Computed values

AgW4 (I4/m), Pd_Ag, site fraction 1/5 | PBEsol | substitution energy -1.1 eV